When AlRu2Hf (R-3m) is calculated with AM05, the density of states within about 0.4 eV of the Fermi level is 0.823 states/eV per atom.

When TaSc2Ru3 (P4/mmm) is calculated with HSE, the theoretical band gap is 0.00 eV.

We ran PET-OMAD-S (machine-learned potential) on Sc4AsSb2Bi (P2/m) (-3.6% biaxial strain in the (001) plane) (remark: without LO-TO splitting) and found that its highest zone-center phonon frequency is 262 cm-1.

We ran SevenNet-l3i5 (machine-learned potential) on Sc3SeS2 (Cmcm) and found that its transverse speed of sound in a polycrystal is 3.058 km/s and its elastic Debye temperature is 382.7 K.

We ran PBEsol+D3(BJ) on AgBaN2 (P4/mmm) (on the lattice of BaAgO2) and found that its density of states within about 0.2 eV of the Fermi level is 1.124 states/eV per atom and its mean Fermi velocity is 3.329 10⁵ m/s.

We ran vdW-DF on PtRbO6I (P312) (+1.6% biaxial strain in the (11-20) plane) and found that its energy relative to the unstrained cell is 1.570 meV/atom and its mean in-plane stress, positive in tension is 1.193 GPa.

We ran rVV10 on Pt2TiS2Se4 (C2/m) and found that its lowest optical phonon at the zone centre (negative if imaginary) is -126.3 cm⁻¹.

When zinc(II) oxide (ZnO) (P3m1) (-2.4% biaxial strain in the (0001) plane) is calculated with Tersoff (force field), the energy relative to the unstrained cell is 9.722 meV/atom and the mean in-plane stress, positive in tension is -5.580 GPa.

We ran HSE06+BSE on TlZnCsH4 (I4mm) and found that its binding energy of the lowest direct exciton is 0.393 eV, its energy of the lowest bright exciton is 2.703 eV and its refractive index at 589 nm with excitons is 3.003.

When TiHf5S6 (P-62m) is calculated with r²SCAN, the density is 9.332 g/cm³, the mean distance to the nearest neighbour is 2.571 Å, the lattice constant a is 5.853 Å, the lattice constant c is 6.794 Å, the mean distance from Ti to its 6 nearest neighbours is 2.555 Å and the mean distance from Hf to its 6 nearest neighbours is 2.593 Å.

When W7Ge (Pm-3) (on the lattice of V7Ge) is calculated with GGA-PBEsol, the electron-phonon coupling constant λ is 0.534 and the electrons' mean free path at 300 K is 4.939 nm.

When ZnRu3 (Pmmm) is calculated with HISS, the volume is 13.2 Å³/atom.